At the r2SCAN with spin–orbit coupling level, monoclinic C₈H₁₂N₂O₂ (P2₁/c) shows a spin-orbit-induced spin splitting in the valence band of 0.00 meV, a linear-in-k valence-band spin-splitting parameter of 0.00 eV Å, a CB spin splitting of 0.00 meV and a CB spin-splitting coefficient α of 0.00 eV Å.